DFT results

HSE predicts that the (001) surface of monoclinic InVO4 [C2/m] (ending in O over V, from the bulk band edges) has an electron affinity of 4.7 eV.

r²SCAN predicts that a neutral oxygen vacancy (V_O) in Hf2La2O7 [P2_1, No. 4] (lattice site 2a (0.46 0.73 0.52), μ_O at the O-rich limit) has a formation energy of 6.8 eV.

r2SCAN with HSE06 band edges predicts that a magnesium-on-germanium antisite (Mg_Ge) in Mg2Ge3O8 [C2/m, No. 12] (at (0, 0, 0), Wyckoff 2a) (remark: further charges may be stable) has an emission width at 300 K (electron capture at charge -1) of 0.74 eV.

r²SCAN predicts that a (001)-oriented Ta2Ca4O9 surface [P2_1/c, No. 14] (terminated by a half layer of Ca, with O beneath, from the bulk band edges) has an ionization energy of 4.3 eV.